First-principles data

| crystal | symmetry | method | E_form [eV atom⁻¹] |
|---|---|---|---|
| potassium lanthanum oxide K3La2O4 | P-3m1 | r2SCAN | -2.50 |